Computed values

Task: estimate the DD-r²SCANH result for orthorhombic CO2 (space group Pbcn) (at 3 GPa).
Answer: calculated band-gap energy 11.69 eV